A surface Ga atom (bonded to 5 O; 4.4 Å below the adsorbate-free surface's top heavy atom) beside reacted SiMe3Cl (split into C3H9Si (on O) and Cl (on In)) on a-InGaZnO4 with OH coverage of 6.9 nm⁻² (coverage 0.86 per nm²) was studied in HSE06 ΔSCF on r2SCAN+rVV10 geometries (remark: its lab check passed, but had no case like this; one small patch, and a learned potential made the glass; the surface is metastable, as it has a lower form; its calibration, in a metal, may not carry over; other products may be lower), where its Ga 2p3/2 binding energy (referenced to the vacuum level of the adsorbate-free surface, calibrated to one measured line) equals 1122.20 eV.

double-layer MoSSe with AbA BcB stacking order and Se-terminated outer surfaces (planes Se, Mo, S, S, Mo, Se) (sites lettered from the bottom, anions in capitals, doped by two symmetric gates, carriers at 300 K, atoms held fixed) was studied in rev-vdW-DF2 with spin-orbit coupling (remark: not checked against measurements; rough if the carriers fill a light pocket), where its Fermi level relative to the valence band maximum at a hole density of 3×10¹³ cm⁻² equals -82 meV, its Fermi level relative to the valence band maximum at a hole density of 1×10¹³ cm⁻² equals -16 meV, its Fermi level relative to the valence band maximum at a hole density of 0.3×10¹³ cm⁻² equals 26 meV, its E_F relative to the CBM (n_s = 0.3×10¹³ cm⁻²) equals -64 meV, its E_F relative to the CBM (n_s = 1×10¹³ cm⁻²) equals -31 meV and its E_F relative to the CBM (n_s = 3×10¹³ cm⁻²) equals 3 meV.

ZnO (P6_3mc, #186) (wurtzite structure, in shear on (10-10) along [0001], other stresses relaxed) was studied in r²SCAN (remark: on a k-mesh that may miss the band edges), where its computed E_g at 0% strain in shear equals 1.23 eV, its computed E_g at 1.4% strain in shear equals 1.23 eV, its computed E_g at 3.5% strain in shear equals 1.22 eV, its computed E_g at 7% strain in shear equals 1.18 eV, its computed E_g at 10.5% strain in shear equals 1.15 eV and its computed E_g at 14% strain in shear equals 1.11 eV.

planar-constrained hexagonal h-GaN with 16.7% of the cations replaced by Y (stress-free, one quasi-random Ga40Y8N48 cell) was studied in HSE06 on r2SCAN+rVV10 geometries (remark: not checked against measurements), where its energy difference from the wurtzite phase, E − E_wurtzite equals 360.5 meV per formula unit.

Cl⁺ fragment ion production via e⁻ + SiOCl → SiO + Cl⁺ + 2e⁻ in the gas phase was studied in ωB97M-V//ωB97X-D3(BJ) (remark: not checked against measurements), where its thermochemical threshold at 0 K equals 14.75 eV.

the gas-phase dissociative ionization e⁻ + Al(acac)3 → Al(acac)2⁺ + acac + 2 e⁻ (acac: acetylacetonato) was studied in ωB97M-V//ωB97X-D3(BJ) (remark: not checked against measurements), where its thermochemical threshold at 0 K equals 9.06 eV.

Within rev-vdW-DF2, AlH2(CH3)* on Al/Ni-terminated NiAl(110) (remark: this method missed its lab check on binding energies) is found to have a harmonic Gibbs free energy of adsorption at 10 Pa and 200 °C of -0.84 eV, a harmonic Gibbs free energy of adsorption at 10 Pa and 300 °C of -0.58 eV and a harmonic Gibbs free energy of adsorption at 10 Pa and 400 °C of -0.32 eV.

Within PBE0-D3(BJ), the gas-phase reaction Al(N(CH3)2)2Cl → AlH(N(CH3)2)Cl + CH3NCH2 (remark: not checked against measurements) is found to have a reaction enthalpy at 298 K of 174.7 kJ mol⁻¹ and an entropy change on reaction at a temperature of 298 K and a pressure of 1 bar of 171 J/(mol K).

Cl-atom loss on electron ionization of gaseous WCl5(OH2) (products: WCl4(OH2)⁺ + Cl + 2 e⁻) was studied in ωB97M-V//ωB97X-D3(BJ) (remark: not checked against measurements), where its thermochemical threshold at 0 K equals 10.38 eV.

Within ωB97M-V//ωB97X-D3(BJ), the gas-phase dissociation NiCl2(SMe2)⁺ → NiCl(SMe2) + Cl⁺ (remark: not checked against measurements; the double hybrid and the other functionals disagree; a ground state's spin is unsure; spin-contaminated) is found to have an energy of dissociation at 0 K of 6.84 eV.

Within transition-state theory on optB88-vdW//r2SCAN+rVV10, the reaction O-[C4H12NSi]* + HfCp2Me2 → O-Hf(C5H5)2Me* + [C4H12NSi]Me (HfCp2Me2 = bis(cyclopentadienyl)dimethylhafnium) at a full inhibitor layer of bis(dimethylamino)dimethylsilane (bound by SiMe2(NMe2)2 + H* → SiC4H12N* + C2H7N; 1.7 per nm²), less one molecule per cell, on amorphous HfO2 with 6.7×10¹⁴ OH/cm² (1.19 nm² cell, gas at 10 Pa) (remark: not checked against measurements; an unconfirmed saddle; one patch of a glass that a learned potential made; other bonds change too; with estimated vibrations) is found to have a decadic logarithm of the rate coefficient in s⁻¹ for reaction out of the adsorbed state at 250 °C of -15.9.

Within transition-state theory on optB88-vdW//r2SCAN+rVV10, MoCl5 adsorbed on a full inhibitor layer of diethyl sulfide (bound by Et2S → C2H5S* + C2H5*; 2.6 per nm²) on bare molybdenum(110) (1.54 nm² cell, gas at 10 Pa) (remark: not checked against measurements; the inhibitors move aside, over an unknown barrier; with estimated vibrations) is found to have a common logarithm of the fraction of sites occupied by the intact molecule at equilibrium at 400 °C, disregarding reactions of 0.0.